Computed values

r²SCAN predicts that Ba3Pd2Au3 (Cmcm) has a computed bandgap energy of 0.00 eV.